Calculations on Au1 Ir1 Ti4 (P4/mmm, no. 123) with MACE-MPA-0 (machine-learned potential) yield a formation energy per atom of -0.5 eV per atom.
Calculations on sodium indate (NaInO2) (R3m, no. 160) with r2SCAN meta-GGA yield a formation energy per atom of -1.9 eV per atom.
With rVV10, we obtain for Hf2 S2 Se4 Ta1 (P3m1, no. 156) a formation energy per atom of -1.2 eV per atom.
Calculations on Bi1 In1 Se4 (P2/c, no. 13) with GGA-PBEsol yield a formation energy per atom of -0.2 eV per atom.
Calculations on Cs1 O4 Rb2 Re1 (I-4, no. 82) with HSE06 hybrid DFT yield a formation energy per atom of -1.6 eV per atom.
With r2SCAN meta-GGA, we obtain for Ag2 Se3 Sn1 (Imm2, no. 44) a formation energy per atom of -0.3 eV per atom.
Calculations on BaPdInSn2 (I4mm) with SG4 yield a formation energy per atom of -0.7 eV per atom.
With PET-MAD-S 1.6 (machine-learned potential), we obtain for Ge2 N4 Sn1 (R3m, no. 160) a formation energy per atom of 0.0 eV per atom.
With r2SCAN meta-GGA, we obtain for Al1 In3 S2 Sn2 (C2, no. 5) a formation energy per atom of -0.3 eV per atom.
Calculations on In1 Sb2 Sn1 (Cmmm, no. 65) with PET-MAD-S 1.6 (machine-learned potential) yield a formation energy per atom of 0.0 eV per atom.
With GGA-PBEsol, we obtain for lithium tantalate (LiTaO3) (Cmmm, no. 65) a formation energy per atom of -2.6 eV per atom. Measurements on LiTaO3 (hexagonal, R3c) find a formation enthalpy of -1419.2 kJ/mol (298 K).
With SevenNet-0 (machine-learned potential), we obtain for Ca1 Cu1 Sr2 (P4mm, no. 99) a formation energy per atom of 0.0 eV per atom.
Calculations on C6 Cr1 Ta2 Ti2 V1 (C2, no. 5) with AM05 (remark: doubtful: it includes the strain energy of another functional's geometry) yield a formation energy per atom of -0.6 eV per atom.
With r²SCAN+D3(BJ), we obtain for Li1 Se2 Zr1 (P-3m1, no. 164) a formation energy per atom of -1.6 eV per atom.
With HSE06 hybrid DFT, we obtain for Fe1 Mn2 Ni9 (P-3m1, no. 164) a formation energy per atom of -0.3 eV per atom.
Calculations on Ba3 Fe2 Pb1 Se9 (P-3m1, no. 164) with HSE06 hybrid DFT yield a formation energy per atom of -0.9 eV per atom.
Calculations on GaBP2 (P3m1) with HSE06 hybrid DFT yield a formation energy per atom of -0.2 eV per atom.
Calculations on Mo1 Nb1 Se1 Te3 (P3m1, no. 156) with r2SCAN meta-GGA (remark: doubtful: it includes the strain energy of another functional's geometry) yield a formation energy per atom of -0.5 eV per atom.
Calculations on Ba1 H2 Pt1 (R-3m, no. 166) with GGA-PBEsol (remark: doubtful: it relaxed to a cell whose proportions differ from the given one's by over 8%) yield a formation energy per atom of -0.6 eV per atom.
With HSE06 hybrid DFT, we obtain for ordered La2Se2.5S0.5 (P-1, no. 2) (remark: doubtful: it includes the strain energy of another functional's geometry) a formation energy per atom of -2.2 eV per atom.
With DFT-LDA, we obtain for Ni4SeTe3 (R3m) (remark: doubtful: it includes the strain energy of another functional's geometry) a formation energy per atom of -0.1 eV per atom.
With optB88-vdW, we obtain for La1 Pd1 Y1 Zn1 (Amm2, no. 38) a formation energy per atom of -0.6 eV per atom.
With revTPSS, we obtain for Al1 Ru1 Zr1 (P-62m, no. 189) (remark: doubtful: it includes the strain energy of another functional's geometry) a formation energy per atom of -0.6 eV per atom.
With optPBE-vdW, we obtain for LaYLuF3Br6 (Cm) a formation energy per atom of -2.9 eV per atom.
Calculations on Ga1 Hf1 Mn1 (I4mm, no. 107) with PET-OMat-S (machine-learned potential) yield a formation energy per atom of -0.2 eV per atom.
With HSE06 hybrid DFT, we obtain for Ba1 S1 Se1 Sn1 (Pmm2, no. 25) a formation energy per atom of -1.3 eV per atom.
Calculations on Pt2Co5NiGe4 (Fmm2) with r2SCAN meta-GGA (remark: doubtful) yield a formation energy per atom of -0.1 eV per atom.
Calculations on Cs1 I5 In4 (I4/m, no. 87) with WC (remark: doubtful: it includes the strain energy of another functional's geometry) yield a formation energy per atom of -0.7 eV per atom.
Calculations on SnWSSe3 (P3m1) with rev-vdW-DF2 yield a formation energy per atom of -0.2 eV per atom.
Calculations on Al3 As1 Ga1 N3 (Cm, no. 8) with GGA-PBEsol yield a formation energy per atom of -0.7 eV per atom.
Calculations on Ag1 Lu1 Mg2 (F-43m, no. 216) with MS0 yield a formation energy per atom of -0.2 eV per atom.
Calculations on strontium stannate (SrSnO3) (R-3c, no. 167) with GGA-PBEsol yield a formation energy per atom of -2.3 eV per atom.